Calculated properties

A free-standing (110) slab, 0.91 nm thick, of tungsten disilicide (No. 139) (number of atomic layers N = 4) was studied in PBEsol on rescaled r2SCAN geometries (remark: not checked against measurements), where its excess energy over the bulk crystal (0 K) equals 0.466 eV/atom and its excess energy per nominal surface area (0 K) equals 2.53 J/m².

Within B2GP-PLYP-D3(BJ)//ωB97X-D3(BJ), the gas-phase ion-pair formation e⁻ + GaH3(OMe2) → GaH2(OMe2)⁺ + H⁻ + e⁻ (remark: not checked against measurements) is found to have a thermochemical threshold energy at 0 K of 8.33 eV.

A Ga atom (neighbours O at 1.87, 2.01, 2.04 and 2.05 Å; H at 1.52 Å; nearest metal Ga at 3.10 Å; 1.52 Å from the defect) at an O vacancy holding two H (charge 0; as two H on metals; the missing O was bonded to 3 Ga; nearest metals Ga at 1.8 Å, Ga at 1.8 Å, Ga at 2.5 Å, Ga at 3.1 Å and Ga at 3.5 Å) in amorphous Ga₂O₃ was studied in LAK ΔSCF on r2SCAN geometries (remark: not checked against measurements; a learned potential made the glass), where its core-level Ga 2p binding-energy shift (relative to its element's mean in the defect-free film) equals -0.37 eV.

Within HSE06 on r2SCAN geometries, an O atom (bonded to 3 In and 1 Zn; 3.63 Å from the defect) at interstitial H (charge -1; as H on metal; nearest metals Zn at 1.6 Å, Ga at 1.9 Å, Zn at 2.7 Å, Zn at 3.0 Å and Zn at 3.6 Å) in amorphous InGaZnO₄ (remark: such values missed their lab check; a learned potential made the glass; usually not the lowest form at this charge) is found to have a quadrupole coupling C_Q of ¹⁷O of 2.11 MHz.

A C atom (bonded to 2 O) of intact adsorbed CO2 on O-precovered Ru(0001) (0.25 ML, hcp sites, 2×2) (adsorbed at an areal density of 0.99/nm²) was studied in r2SCAN ΔSCF on r2SCAN+rVV10 geometries (remark: not checked against measurements), where its core-level C 1s binding-energy shift (relative to C bonded to 2 O in gaseous CO2, after adding the adsorbate-free surface's work function) equals -3.02 eV, its initial-state part of the C 1s shift (relative to C bonded to 2 O in gaseous CO2, after adding the adsorbate-free surface's work function) equals 1.12 eV and its final-state (screening) part of the C 1s shift (relative to C bonded to 2 O in gaseous CO2, after adding the adsorbate-free surface's work function) equals -4.14 eV.

the reaction cyclo[CCCHCHCH]* → CHCHCHCC* on Al-terminated RuAl(100) precovered with 5.6 Cl per nm² (lateral cell area: 1.07 nm²) was studied in harmonic transition-state theory on optB88-vdW//rev-vdW-DF2 (remark: the same calculation in rev-vdW-DF2 missed its lab check on clean surfaces' barriers; the surface itself rearranges; the search may have missed a lower arrangement of the layer), where its log10 of the backward rate constant in s⁻¹ (300 °C) equals 6.9.

Within HSE06-D3(BJ)//r2SCAN+rVV10, the reaction N-AlMe2* + N → N-AlMe(CH2)* + NH (hydrogen abstraction by a radical; following N-H* + AlMe3 → N-AlMe2* + CH4; the grafted Al is bonded to one N and one NH2 of the surface) on (10-10)-oriented AlN functionalized with a single NH₂ at every surface Al site and a single H at every surface N site (lateral cell size 0.93 nm²) is found to have a calculated gap of the thin slab with its surface states (before the step) of 4.93 eV, a highest occupied level of the slab (before the step, relative to vacuum) of -6.18 eV, a lowest unoccupied level of the slab (before the step, relative to vacuum) of -1.25 eV, a calculated gap of the thin slab with its surface states (at the transition state) of 3.34 eV, a calculated gap of the thin slab with its surface states (after the step, with any gaseous product gone) of 3.61 eV and a highest occupied level of the slab (after the step, with any gaseous product gone, relative to vacuum) of -5.82 eV.

I loss from SiI₃OC(CH₃)(CHC(CH₃)(O))* to form SiI₂OC(CH₃)(CHC(CH₃)(O))* + I* on PtSi(011) (Si-terminated, axis convention b < a < c) was studied in harmonic transition-state theory on RPBE//rev-vdW-DF2 (remark: the barrier may be too low, as DFT didn't follow the whole path), where its log10 of the backward rate constant in s⁻¹ (300 °C, per site at unit coverages) equals -0.1 and its log10 of the reaction probability per collision from the gas (300 °C) equals -0.4.

Within LAK ΔSCF on r2SCAN geometries, a Si atom (bonded to 3 O at 1.66 to 1.78 Å and 1 W at 2.56 Å; 2.2 Å into the amorphous SiO2 from the electrode's outer plane) in a stack of amorphous SiO₂ film with W(110) top and bottom electrodes and 1.8 × 10¹⁴ cm⁻² of extra oxygen (remark: atoms' shifts narrowly missed their lab check; one small model of the interface; the stack has a lower, rebuilt form; the shift's zero is unsure by a few tenths of an eV; the frozen core made Si's shifts 12% too large in test molecules) is found to have a core-level Si 2p binding-energy shift (relative to the mean line 3 to 5.5 Å from the metal in the amorphous SiO2) of -2.15 eV.

Within r2SCAN+rVV10, HNMe2 adsorbed on 4H-SiC(0001), with one H on each top Si atom (non-dissociative adsorption, θ = 1.02 nm⁻²) is found to have a deformation energy of the surface of 0.00 eV, a deformation energy of the adsorbate of 0.00 eV, an interaction energy of the deformed adsorbate and surface of -0.25 eV and a nonlocal dispersion term of the adsorption energy of -0.18 eV.

the reaction BHCl₂(g) → BHCl(g) + Cl(g) was studied in CCSD(T)//ωB97X-D3(BJ) (remark: not checked against measurements), where its bond dissociation energy at 0 K equals 5.18 eV.

Within r2SCAN+rVV10, the band of the antisymmetric C-H stretch of CH3 bonded to Si (6 modes per cell) at the reacting site after the step O-H* + SiMe3(NMe2) → O-SiMe3* + HNMe2 on hydroxylated m-HfO₂(-111) (2.3 terminal OH and 2.3 μ-OH per nm²) (A_cell = 1.3 nm²) (remark: the product may have lower forms) is found to have a mean length of the stretching bonds of 1.096 Å and a Cartesian force constant between the bond's two atoms (along the bond) of 29.8 eV/Å².

The reaction N-H* + MoO2Cl2 → N-MoO2Cl* + HCl at a full inhibitor layer of methanesulfonic acid (bound by MeSO3H + NH2* → CH3SO3* + NH3; 3.4 per nm²) on amorphous Si3N4 with 4.3 NH2 and 4.3 NH per nm² (1.16 nm² cell, gas at 10 Pa) was studied in transition-state theory on optB88-vdW//r2SCAN+rVV10 (remark: not checked against measurements; its edge-sharing tetrahedra may be unusually reactive; one patch of a glass that a learned potential made; the slab has a lower form; with estimated vibrations), where its Arrhenius activation energy of the reaction from the adsorbed state (400 °C) equals 1.79 eV, its log10 of the rate constant of the reaction from the adsorbed state in s⁻¹ (400 °C) equals -0.2, its log10 of the reverse rate constant in s⁻¹ (400 °C) equals 5.4, its log10 of the rate constant of desorption of the gaseous product in s⁻¹ (400 °C) equals 13.1 and its log10 of the reaction probability per collision (400 °C) equals -11.9.

Within optB86b-vdW, a 0°-aligned SnSe₂-on-GaSe heterobilayer in the AbbA CaB registry (stacking sequence read from the bottom up, capital letters denote anions, lattice-matched by strain) (remark: not checked against measurements) is found to have a calculated band gap of 0.42 eV.

[SiO(C₆H₄O₂)(OH)₂]2- + C₆H₆O₂ = [Si(C₆H₄O₂)₂(OH)₂]2- + H₂O (aqueous) (ligand, in any protonation state: catecholate) was studied in r2SCAN-D4/SMD//B3LYP-D4 with no outer waters (remark: not checked against measurements, and ωB97M-V/SMD's mean absolute error on binding constants is 8.1 log units), where its log10 of the equilibrium constant at 25 °C equals 11.1.

The reaction [C6H13S]* + HfCp(NMe2)3 → NMe2* + [C6H13S]Hf(C5H5)(NMe2)2 (HfCp(NMe2)3 = (cyclopentadienyl)tris(dimethylamido)hafnium) at a full inhibitor layer of hexanethiol (bound by HexSH → C6H13S* + ½ H2; 6.1 per nm²), less one molecule per cell, on bare W(110) (1.48 nm² cell, gas at 10 Pa) was studied in transition-state theory on optB88-vdW//r2SCAN+rVV10 (remark: not checked against measurements; from a constrained structure, not a true saddle; the final products' energy is unknown; the reference layer relaxed to a lower form; with estimated vibrations), where its log10 of the net rate per site in s⁻¹, ignoring competing reactions (150 °C) equals -86.5, its log10 of the net rate per site in s⁻¹, ignoring competing reactions (250 °C) equals -71.4 and its log10 of the net rate per site in s⁻¹, ignoring competing reactions (350 °C) equals -61.0.

tricarbonyl(2,3-dimethylbutadiene)ruthenium adsorbed on bare β-Mo2N(001) (non-dissociative adsorption, θ = 0.69 nm⁻²) was studied in r2SCAN+rVV10 (remark: partly dissociated, with a bond stretched by over 18%; the surface is metastable, as it has a lower form), where its deformation energy of the surface equals 1.24 eV, its deformation energy of the adsorbate equals 7.44 eV, its interaction energy of the deformed adsorbate and surface equals -12.61 eV and its nonlocal dispersion term of the adsorption energy equals -1.26 eV.

S-site Sn (Sn_S) in tungstenite (tungsten disulfide) (No. 194) was studied in DD-RSH-CAM, where its lowest stable charge equals -2 e.

Within r2SCAN+rVV10, polar orthorhombic (Pca21) ZrO2 with Tb on 6.25% of the cation sites and compensating vacancies on 1.56% of the O sites (stress-free, one quasi-random Zr30Tb2O63 cell) is found to have a density of 6.136 g/cm³ and an effective polar phonon frequency of 290 cm-1.

Within r2SCAN+rVV10, one H2O molecule in SiCO glass without hydrogen (carbon content 9 at.%, represented by Si₄₂C₁₀O₆₄) (static, min.-energy site, 1 cell, d(center–nearest atom) = 2.31 Å in pristine glass, min. contact d(H···O) = 1.82 Å) (remark: the glass is a bond-switching model; for the intact gas, which may also react with the glass) is found to have a harmonic wavenumber of the guest with the glass held still (highest mode) of 3610 cm-1, a harmonic wavenumber of the guest with the glass held still (2nd highest mode) of 3450 cm-1, a harmonic wavenumber of the guest with the glass held still (3rd highest mode) of 1590 cm-1, a harmonic wavenumber of the guest with the glass held still (4th highest mode) of 850 cm-1, a harmonic wavenumber of the guest with the glass held still (5th highest mode) of 730 cm-1 and a harmonic wavenumber of the guest with the glass held still (6th highest mode) of 470 cm-1.

A Zn atom (in C2H5Zn; bonded to C, and to 3 Rh of the surface) of reacted ZnEt2 (split into C2H5Zn (on Rh) and C2H5 (on Rh)) on pristine Rh(111) (adsorbed at an areal density of 1.01/nm²) was studied in RPBE ΔSCF on r2SCAN+rVV10 geometries (remark: its lab check passed, but had no case like this; its calibration, in a metal, may not carry over; other products may be lower), where its core-level Zn 2p3/2 binding energy (from the Fermi level, calibrated to one measured line) equals 1020.78 eV.

the first transition state in the aqueous cleavage of the Si-O bond of Si(OH)2-O in the ring Si(OH)2O(SiH2O)4 (a cluster model of SiO2) by F⁻ (3 further explicit waters, etchant at 1 mol/L, associative path; at this point: Si-F forms) was studied in B3LYP-D4/C-PCM, where its Si-O distance (bond to the leaving group) equals 1.654 Å, its magnitude of the imaginary frequency equals 132 cm-1, its Si-F distance (forming bond) equals 2.157 Å and its angle between the forming bond and the bond to the leaving group equals 81 degrees.

Within HSE06, polar orthorhombic (Pca21) HfO2 with Gd on 12.5% of the cation sites and Ta on 12.5% of the cation sites (stress-free, one quasi-random Hf24Gd4Ta4O64 cell) (remark: not checked against measurements) is found to have a mean optical permittivity of 4.47.

(benzene)(1,3-cyclohexadiene)ruthenium adsorbed on a full inhibitor layer of acetic acid (bound by AcOH + OH* → C2H3O2* + H2O; 3.4 per nm²) on amorphous SiO₂ with 4.1 OH per 100 Å² of surface (1.45 nm² supercell, gas pressure 10 Pa) was studied in transition-state theory on r2SCAN+rVV10 (remark: not checked against measurements; one patch of a glass that a learned potential made; the slab has a lower form; with estimated vibrations), where its log10 of the equilibrium fractional coverage by the intact molecule, ignoring reactions (250 °C) equals -7.7.